DFT results

compound; system; theory; remark; total electron-impact ionization cross section at 12 eV [Å²]; total electron-impact ionization cross section at 15 eV [Å²]; total electron-impact ionization cross section at 20 eV [Å²]; total electron-impact ionization cross section at 30 eV [Å²]; total electron-impact ionization cross section at 50 eV [Å²]; total electron-impact ionization cross section at 70 eV [Å²]
gaseous HfCl(OMe)3; name: chlorotrimethoxohafnium; binary-encounter-Bethe (BEB) theory on Hartree-Fock orbitals with an ωB97M-V threshold; "not checked against measurements; Hartree-Fock's electronic state may differ from DFT's"; 0.444; 2.26; 6.12; 12.3; 17.9; 19.5